DFT results

At the r2SCAN meta-GGA level, the [110]-axis ATGB with a 55.9° tilt angle and (-1 1 11)/(-7 7 5) boundary planes in CsCl-structure RuAl shows a ΔV/A of 0.28 Å, a min. Al-Al interatomic distance, d_min of 2.48 Å, a smallest distance between an aluminum atom and any ruthenium atom of 2.30 Å and a min. Ru-Ru interatomic distance, d_min of 2.62 Å.
According to r2SCAN meta-GGA, the asymmetric 44.4° grain boundary (1 -11 5)/(-1 -1 1) (Σ21) in CsCl-type NiAl has a ΔV/A of 0.32 Å, a min. Al-Al interatomic distance, d_min of 2.59 Å, a smallest distance between an aluminum atom and any nickel atom of 2.27 Å and a min. Ni-Ni interatomic distance, d_min of 2.37 Å.
At the r2SCAN meta-GGA level, the antiphase boundary on (1 1 0) with displacement vector 1/2[1 -1 0] in L12 Al3Lu shows a ΔV/A of 0.20 Å, a min. Al-Al interatomic distance, d_min of 2.84 Å, a smallest distance between an aluminum atom and any lutetium atom of 2.89 Å and a min. Lu-Lu interatomic distance, d_min of 3.23 Å.
At the r2SCAN meta-GGA level, the asymmetric 27.8° grain boundary (2 -8 7)/(-10 4 1) (Σ13) in fcc Al shows a ΔV/A of 0.21 Å and a min. Al-Al interatomic distance, d_min of 2.55 Å.
At the r2SCAN meta-GGA level, the non-symmetric 44° grain boundary on (0 1 -3)_1/(0 2 -1)_2 in NiSi of the MnP type shows a ΔV/A of 0.07 Å, a min. Si-Si interatomic distance, d_min of 2.37 Å, a smallest distance between an silicon atom and any nickel atom of 2.21 Å and a min. Ni-Ni interatomic distance, d_min of 2.51 Å.
At the r2SCAN meta-GGA level, the asymmetric 48.6° grain boundary (2 -5 0)/(-14 -1 8) (Σ87) in fcc Ir shows a ΔV/A of 0.41 Å and a min. Ir-Ir interatomic distance, d_min of 2.38 Å.
At the r2SCAN meta-GGA level, the asymmetric 48.2° grain boundary (5 -7 1)/(-1 -1 1) (Σ15) in L12 Al3Li shows a ΔV/A of 0.36 Å, a min. Li-Li interatomic distance, d_min of 2.88 Å, a smallest distance between an lithium atom and any aluminum atom of 2.61 Å and a min. Al-Al interatomic distance, d_min of 2.60 Å.
According to r2SCAN meta-GGA, the 8.9°[111] (0 1 -1)/(1 5 -6) ATGB in fcc Cu (remark: a lower structure may exist; may depend on the cell's size) has a ΔV/A of 0.16 Å and a min. Cu-Cu interatomic distance, d_min of 2.28 Å.